Computed values

formula; space group; system; theory; remark; result
α-alumina; -; complex formed by a vacant oxygen site and a vacant oxygen site (VO–VO), spin state with total moment 0 μB for defect charge 0 and 1 μB for defect charge -1; HSE; such barriers missed their lab check, and real ones can be far lower; "classical thermal barrier for electron capture from the 1D configuration-coordinate model, starting charge state 0 0.00 eV; Marcus activation energy for electron capture by the defect in charge state 0 0.01 eV"
ordered Hf0.5Zr0.5O2; Pc; complex formed by interstitial hydrogen and a tungsten-for-hafnium substitution (H_i–W_Hf), spin state with total moment 0 μB for defect charge +3 and 1 μB for defect charge +2; HSE; "the pair isn't bound at some charges; the host also self-traps holes; such barriers missed their lab check, and real ones can be far lower"; "classical barrier for hole capture at charge state +2 (configuration-coordinate diagram) 1.11 eV; ΔEb for h⁺ capture (Marcus), initial charge state +2 0.94 eV"
monoclinic HfO2; P21/c; N on O's site next to Ta on Hf's site, on the O site with 4 Hf neighbours at a mean 2.20 Å, net spin 1 μB at charge +1 and 0 μB at charge 0, in a metastable form at charge +1; HSE; "one charge is never the lowest (negative U); such barriers missed their lab check, and real ones can be far lower"; "classical thermal barrier for electron capture from the 1D configuration-coordinate model, starting charge state +1 2.02 eV; Marcus activation energy for electron capture by the defect in charge state +1 2.23 eV"
beta-silicon nitride; -; complex formed by a vacant nitrogen site and a hafnium-for-silicon substitution (VN–HfSi), 3-coordinate N site, mean N–Si bond length 1.73 Å, spin-only moments 0 μB (charge +1) and 1 μB (charge 0); HISS; such barriers missed their lab check, and real ones can be far lower; "classical barrier for hole capture at charge state 0 (configuration-coordinate diagram) 0.93 eV; ΔEb for h⁺ capture (Marcus), initial charge state 0 0.72 eV"
gallium nitride; -; complex formed by a vacant gallium site and a magnesium-for-gallium substitution (VGa–MgGa), spin state with total moment 2 μB for defect charge 0 and 3 μB for defect charge -1, metastable form of the defect at charge 0; HISS; "may be a broken-symmetry spin state; the spin is unsure; the carrier's state changes on the way, so the curve is extrapolated; the carrier changes its orbital on the way; from an extrapolated curve; such barriers missed their lab check, and real ones can be far lower"; classical thermal barrier for electron capture from the 1D configuration-coordinate model, starting charge state 0 1.22 eV
Si2N2O; Cmc21; Sb on Si's site, net spin 1 μB at charge -2 and 0 μB at charge -3, in a metastable form at charge -3; HSE; "one charge is never the lowest (negative U); the same atoms are lower as another defect; such barriers missed their lab check, and real ones can be far lower"; "classical thermal barrier for electron capture from the 1D configuration-coordinate model, starting charge state -2 0.02 eV; Marcus activation energy for electron capture by the defect in charge state -2 0.01 eV"
bixbyite In2O3; Ia-3; N on O's site next to a vacancy of In, on the In site with 6 O neighbours at a mean 2.19 Å, net spin 0 μB at charge +2 and 1 μB at charge +1; HSE; "it has rearranged away from the named sites; one charge is never the lowest (negative U); the host also self-traps holes; such barriers missed their lab check, and real ones can be far lower"; classical barrier for hole capture at charge state +1 (configuration-coordinate diagram) 0.16 eV
wurtzite beryllium oxide; -; lithium-for-beryllium substitution (LiBe), spin state with total moment 2 μB for defect charge +1 and 1 μB for defect charge 0; DD-r²SCAN; "from an extrapolated curve; such barriers missed their lab check, and real ones can be far lower"; "classical barrier for hole capture at charge state 0 (configuration-coordinate diagram) 0.01 eV; ΔEb for h⁺ capture (Marcus), initial charge state 0 0.01 eV"
zinc-blende GaAs; F-43m; N on As's site next to interstitial H, net spin 0 μB at charge +1 and 1 μB at charge 0; HSE; such barriers missed their lab check, and real ones can be far lower; "classical thermal barrier for electron capture from the 1D configuration-coordinate model, starting charge state +1 0.00 eV; Marcus activation energy for electron capture by the defect in charge state +1 0.00 eV; classical barrier for hole capture at charge state 0 (configuration-coordinate diagram) 0.26 eV; ΔEb for h⁺ capture (Marcus), initial charge state 0 0.24 eV"
boron nitride; F-43m; interstitial hydrogen (H_i), spin state with total moment 1 μB for defect charge 0 and 0 μB for defect charge -1, metastable form of the defect at charge 0; HSE; "from an extrapolated curve; such barriers missed their lab check, and real ones can be far lower"; classical barrier for hole capture at charge state -1 (configuration-coordinate diagram) 1.25 eV
IGZO; P2/m; complex formed by interstitial fluorine and interstitial fluorine (F_i–F_i), ordered cation arrangement, net magnetization 1 μB (q = -1), 0 μB (q = -2), local-minimum rather than ground-state structure for q = -2; HISS; "one charge is never the lowest (negative U); from an extrapolated curve; such barriers missed their lab check, and real ones can be far lower"; classical barrier for hole capture at charge state -2 (configuration-coordinate diagram) 0.26 eV
hexagonal La2O3; P-3m1; C on O's site, net spin 1 μB at charge +5 and 0 μB at charge +4, in a metastable form at charge +4; HISS; "one charge is never the lowest (negative U); an unsure charge correction; such barriers missed their lab check, and real ones can be far lower"; "classical thermal barrier for electron capture from the 1D configuration-coordinate model, starting charge state +5 0.49 eV; Marcus activation energy for electron capture by the defect in charge state +5 0.21 eV"
alpha-quartz silica; P3_221; complex formed by a vacant silicon site and a phosphorus-for-silicon substitution (VSi–PSi), spin state with total moment 1 μB for defect charge -2 and 0 μB for defect charge -3, metastable form of the defect at charge -3; DD-r²SCAN; "one charge is never the lowest (negative U); an unsure charge correction; one vibration describes it poorly; such barriers missed their lab check, and real ones can be far lower"; "classical thermal barrier for electron capture from the 1D configuration-coordinate model, starting charge state -2 0.39 eV; Marcus activation energy for electron capture by the defect in charge state -2 0.40 eV"
silicon; -; complex formed by interstitial fluorine and a substitutional sulfur dopant (F_i–S_Si), spin state with total moment 0 μB for defect charge +1 and 1 μB for defect charge 0; HISS; "it has rearranged away from the named sites; such barriers missed their lab check, and real ones can be far lower"; "classical thermal barrier for electron capture from the 1D configuration-coordinate model, starting charge state +1 0.02 eV; Marcus activation energy for electron capture by the defect in charge state +1 0.01 eV"
wurtzite AlN; P63mc; B on Al's site next to a vacancy of N, net spin 1 μB at charge 0 and 0 μB at charge -1; HISS; "a lower electronic state was found; one vibration describes it poorly; such barriers missed their lab check, and real ones can be far lower"; "classical thermal barrier for electron capture from the 1D configuration-coordinate model, starting charge state 0 0.03 eV; Marcus activation energy for electron capture by the defect in charge state 0 0.02 eV; ΔEb for h⁺ capture (Marcus), initial charge state -1 1.82 eV"
baddeleyite (zirconia); -; zinc-for-zirconium substitution (ZnZr), spin state with total moment 1 μB for defect charge -1 and 0 μB for defect charge -2; DD-r²SCAN; "one charge is never the lowest (negative U); the carrier changes its orbital on the way; such barriers missed their lab check, and real ones can be far lower"; "classical thermal barrier for electron capture from the 1D configuration-coordinate model, starting charge state -1 1.64 eV; Marcus activation energy for electron capture by the defect in charge state -1 1.99 eV"
rutile TiO2; P42/mnm; Cu on Ti's site, net spin 1 μB at charge -2 and 0 μB at charge -3; r²SCAN; "depends on the cell's size; the host also self-traps holes; from an extrapolated curve; such barriers missed their lab check, and real ones can be far lower"; classical barrier for hole capture at charge state -3 (configuration-coordinate diagram) 0.54 eV
4H-silicon carbide; -; complex formed by a vacant silicon site and a gallium-for-silicon substitution (VSi–GaSi), at the h site of Si and the k site of Si, spin moment 3 μB in charge state -2 and 2 μB in charge state -3; HISS; "the spin is unsure; the pair isn't bound at some charges; from an extrapolated curve; such barriers missed their lab check, and real ones can be far lower"; classical thermal barrier for electron capture from the 1D configuration-coordinate model, starting charge state -2 0.04 eV
wurtzite ZnO; P63mc; In on Zn's site next to a vacancy of O, net spin 0 μB at charge +3 and 1 μB at charge +2, in a metastable form at charge +3; DD-r²SCAN; "one charge is never the lowest (negative U); the pair isn't bound at some charges; one vibration describes it poorly; from an extrapolated curve; such barriers missed their lab check, and real ones can be far lower"; classical thermal barrier for electron capture from the 1D configuration-coordinate model, starting charge state +3 0.25 eV
cubic scandium oxide; -; interstitial hydrogen (H_i), spin state with total moment 0 μB for defect charge +1 and 1 μB for defect charge 0; HISS; "one charge is never the lowest (negative U); the carrier changes its orbital on the way; one vibration describes it poorly; from an extrapolated curve; such barriers missed their lab check, and real ones can be far lower"; "classical thermal barrier for electron capture from the 1D configuration-coordinate model, starting charge state +1 1.00 eV; Marcus activation energy for electron capture by the defect in charge state +1 0.95 eV"
cubic ceria; -; vacant oxygen site (VO), spin state with total moment 1 μB for defect charge +1 and 2 μB for defect charge 0; DD-r²SCAN; "a real capture probably passes through an excited state; from an extrapolated curve; such barriers missed their lab check, and real ones can be far lower"; "classical thermal barrier for electron capture from the 1D configuration-coordinate model, starting charge state +1 0.00 eV; Marcus activation energy for electron capture by the defect in charge state +1 0.00 eV"
cubic yttrium oxide; Ia-3; antimony-for-yttrium substitution (SbY), Y site, CN = 6 (O), d_avg = 2.28 Å, M = 0 μB (q = 0), 1 μB (q = -1), metastable at q = -1; r²SCAN; "one charge is never the lowest (negative U); the host also self-traps holes; such barriers missed their lab check, and real ones can be far lower"; classical barrier for hole capture at charge state -1 (configuration-coordinate diagram) 1.73 eV
magnesium oxide; -; technetium-for-magnesium substitution (TcMg), spin state with total moment 3 μB for defect charge +2 and 2 μB for defect charge +1; HSE; "the carrier changes its orbital on the way; from an extrapolated curve; such barriers missed their lab check, and real ones can be far lower"; classical thermal barrier for electron capture from the 1D configuration-coordinate model, starting charge state +2 1.27 eV